DFT results

Crystal; Symmetry; System; Functional; Remark; Result; measured
hexagonal ordered TiCoGe0.5Si0.5; #174; under uniaxial strain of -1.5% in the [0001] direction; PET-OMat-S (machine-learned potential); -; "strain energy per atom 1.406 meV/atom; uniaxial stress (+ tensile, − compressive) -2.143 GPa"; -
hexagonal ReSSe; #187; cell parameters taken from WSSe; r2SCAN+rVV10; -; net spin moment 0.2 μB per atom; -
Zr5Al2C3; R-3m; -; DFT-PBE; -; cell volume per atom 17 Å³ per atom; -
orthorhombic SnCd2MgO4; #38; under uniaxial strain of -1% in the [010] direction; r2SCAN+D3(BJ); -; "mh* (harmonic average over directions) 0.666 m_0; strain energy per atom 0.380 meV/atom; uniaxial stress (+ tensile, − compressive) -0.696 GPa"; -
PbCdI4; P3m1; -; PBEsol+D3; -; effective mass of electrons 0.43 m_0; -
orthorhombic GaTlSeTe; #69; -; MACE-MPA-0 (machine-learned potential); -; cell volume per atom 31 Å³ per atom; -
rutile (titanium dioxide); -; -; revPBE; without LO-TO splitting; highest phonon wavenumber at q = 0 (without LO–TO splitting) 755 cm⁻¹; highest zone-centre phonon = 826 cm⁻¹ (rutile, single crystal, B2g mode)
hexagonal Ni2Ge (dinickel germanide); #194; -; DFT-PBEsol; -; formation energy from the elements -0.3 eV/atom; Ni2Ge (Pnma): formation enthalpy = -26.3 kcal/mol (298 K)
trigonal GaInBAs3; #156; -; PET-OMAD-S (machine-learned potential); -; "elastic stiffness constant C44 29.56 GPa; Poisson's ratio (Voigt–Reuss–Hill average) 0.298; Vickers hardness predicted by an empirical model 4.920 GPa; longitudinal wave speed cL in a polycrystal 4.553 km s⁻¹; transverse acoustic velocity vT in polycrystalline form 2.440 km s⁻¹; Debye temperature ΘD from the average sound velocity 292.9 K"; -
orthorhombic ordered Sn2.25Si0.75O4; #21; -; DFT-r2SCAN; -; cell volume per atom 14 Å³ per atom; -
CdHgBr4; -; sheet; DFT-PBE; doubtful; mh* (harmonic average over directions) 0.990 m_0; -
monoclinic ZrGe2SiO8; #5; (001)-plane biaxial strain: +3%, cell clamped out of plane; SevenNet-l3i5 (machine-learned potential); -; "strain energy per atom 2.698 meV/atom; mean in-plane normal stress in the tension-positive convention 0.759 GPa"; -
trigonal BeGeSb2; #156; -; PBE+D3(BJ); doubtful: it includes the strain energy of another functional's geometry; formation energy from the elements 0.1 eV/atom; -
trigonal ordered Ge0.25Si0.75; #156; -; PET-MAD-S 1.6 (machine-learned potential); -; cell volume per atom 21 Å³ per atom; -
cubic ordered Mg0.5Zn0.5Al2O4; #216; biaxial ε∥ = +1.5%, (001) plane; PBE0@PBE; -; calculated Eg^dir 6.753 eV; -
tetragonal SnPbF2I2; #99; -; DFT (LDA); without LO-TO splitting; highest phonon wavenumber at q = 0 (without LO–TO splitting) 265 cm⁻¹; -